Simulation summary

Within rev-vdW-DF2, the band of the twist of CH2 bonded to C and Si (mixed with the rock of CH3 bonded to C; the lower in wavenumber of 2 such; one mode per cell) at the reacting site after the step Si-H* + Si(nPr)(OMe)3 → Si-Si(nPr)(OMe)2* + MeOH on Si(100)-(2×1), with one H on each dimer atom (1.2 nm² cell) (remark: the product may have lower forms) is found to have a harmonic wavenumber of 970 cm-1. The band of the Si-O stretch of OH bonded to Si (mixed with the motion of the slab's own bonds; 2 modes per cell) at the reacting site after the step Hf-O-H* + SiCl4 → Hf-O-SiCl3* + HCl (earlier: HfCl4 binds at O-H and loses Cl as HCl, then H2O replaces the grafted group's Cl with OH, releasing HCl (three times)) on hydroxylated (101) face of α-cristobalite SiO2 with 4.9 OH nm⁻² present as single silanols (1.6 nm² cell) was studied in DFT (PBEsol) (remark: such values missed their lab check in r2SCAN+rVV10; the product may have lower forms), where its harmonic wavenumber (intensity-weighted mean) equals 952 cm-1.